Simulation summary

compound & symmetry & system & expt. & method & result \\
\hline
testibiopalladite (PdSbTe) & - & - & - & r²SCAN+rVV10 & theoretical density 8.28 g/cm^3; formation energy ΔE_cp relative to the most competing phases -34 meV per atom; cohesive energy E_c 3.61 eV/atom; D(E_F) 0.44 per eV per atom \\
Cs2MgSnTe4 & I-42m & - & - & strained cells' levels (r²SCAN, without spin-orbit coupling) & hole deformation potential Ξ_h 1.0 eV \\
La4SnTe3 & Cmmm & - & - & r2SCAN meta-GGA & mean imaginary relative permittivity ε″ due to interband transitions in the 800–2500 nm range 4.0; mean absorption cross section per unit volume of a small sphere in water at wavelengths from 700 to 1350 nm 12.0 μm² per μm³; mean absorption cross section per unit volume of a small sphere in water at wavelengths from 400 to 700 nm 17.4 μm² per μm³ \\
chalcopyrite ZnSiAs2 & - & - & - & r²SCAN+rVV10 & phonon thermal conductivity κ_ph in the direction where it is highest, from the Boltzmann equation with r2SCAN at 300 K 23.58 W/(m·K) \\
TlTiSbO6 & P312, #149 & - & - & DD-r²SCANH with spin-orbit coupling & bandgap difference (lowest direct − fundamental, DD-r2SCANH) 0.30 eV \\
BaMg5Sn2 & Immm & - & - & Eliashberg theory (on r²SCAN's linear response, with PBEsol's spin-orbit correction) & γ (r2SCAN, with SOC correction if any) 6.21 mJ/(mol K²); anisotropic Eliashberg T_c (r2SCAN, with any spin-orbit correction) 0.0 K; electron-phonon coupling constant λ 0.28; isotropic Eliashberg T_c 0.0 K; λ × mean-squared phonon energy from r2SCAN (SOC correction included, if any) 91 meV²; logarithmic average phonon frequency ω_log in r2SCAN, including any spin-orbit correction 14.2 meV \\
beta-GeSe2 & - & - & GeSe2 (amorphous): shear modulus 11 GPa, Young's modulus 27.5 GPa & r²SCAN+rVV10 & shear modulus G 10 GPa; elastic modulus (E) 24 GPa \\
MnBe2(10-11) & P63/mmc, #194 & - & - & r2SCAN meta-GGA & surface energy per unit area 2.8 J m⁻² \\
chalcopyrite CdSiAs2 & - & temperature: 300, mass of: Cd, mass: 65.4 & - & Boltzmann equation in r²SCAN, with Cd's mass set to 65.4 & share of κ_lat due to interband phonon tunnelling at 300 K (r2SCAN, Boltzmann equation, mass substitution on one element) 1.36 %; 4-phonon to total scattering rate ratio τ_4ph⁻¹/τ_tot⁻¹ for heat-carrying modes with one element's mass rescaled (phonon BTE, r2SCAN, 300 K) 15.1 %; Λ_50 at 300 K (phonon BTE, r2SCAN, mass of one element changed) 190.0 nm; BTE-calculated LTC along the a axis at 300 K using r2SCAN with one element assigned a different mass 10.83 W/(m·K); b-axis lattice thermal conductivity at 300 K (BTE, r2SCAN) with the atomic mass of one element changed 10.83 W/(m·K); c-axis lattice thermal conductivity at 300 K from the Boltzmann transport equation in r2SCAN with the atomic mass of one element altered 9.25 W/(m·K) \\
KBH4 & P42/nmc, #137 & - & KBH4 (Fm-3m): density 1.17 g/cm³ & r2SCAN meta-GGA & theoretical density 1.25 g/cm^3; formation energy ΔE_cp relative to the most competing phases -126 meV per atom; cohesive energy E_c 3.19 eV/atom \\
MgCdBr4 & R-3m, #166 & - & - & r²SCAN+rVV10 & splitting between the lowest and next conduction bands at the conduction band minimum 1.78 eV; minimum splitting between the top two valence bands near the VBM 0.00 eV; smallest principal effective mass of holes 2.29 m₀; maximum eigenvalue of the hole effective-mass tensor 26.79 m₀; energy separation between the VBM and the opposite-spin valence band edge 0.00 eV; energy separation between the highest and second-highest valence bands at the VBM k-point 0.00 eV \\
Nb5Bi(110) & Cmmm, #65 & - & - & r2SCAN meta-GGA & surface energy per unit area 1.7 J m⁻² \\
Tl3MnO4 & P63 & - & - & r2SCAN meta-GGA & shear modulus G 8 GPa; elastic modulus (E) 19 GPa \\
Ti2Re & P-3m1, #164 & - & - & the bands' velocities (r²SCAN, with PBEsol's spin-orbit correction) & Drude plasma energy at the r2SCAN level, with any correction for the spin-orbit interaction 4.28 eV \\
BiCu3S4 & Pmn21, #31 & - & - & r2SCAN meta-GGA & formation energy from the elements -0.3 eV/atom \\
K2NaAs & P63/mmc & - & - & r2SCAN meta-GGA & theoretical density 2.27 g/cm^3; formation energy ΔE_cp relative to the most competing phases -21 meV per atom; cohesive energy E_c 1.93 eV/atom \\